First-principles data

## tetragonal MnPd$_5$Sb [#123]
r²SCAN results
stiffness matrix element C13: 128.5 GPa
stiffness matrix element C33: 197.9 GPa
stiffness matrix element C44: 76.49 GPa
largest on-site spin moment: 4.343 μB
atomic orbital magnetic moment (most magnetic element): 0.015 μB
Poisson's ratio (Voigt–Reuss–Hill average): 0.333

## tetragonal Mn$_4$Pt$_4$Ni [#139]
SevenNet-0 (machine-learned potential) results
remark: not the ground state
volume: 13.0 Å^3/atom